DFT results

| Crystal | Case | Method | Remark | Solution energy (against bulk Ge) [eV] | Solution energy at the easiest hop's saddle (against bulk Ge) [eV] |
|---|---|---|---|---|---|
| single interstitial Ge atom in a-Ru50Zr50 | relaxed from the largest voids, mean over sites | RPBE on r2SCAN geometries | not checked against measurements; a learned potential made the glass | -0.99 | 0.10 |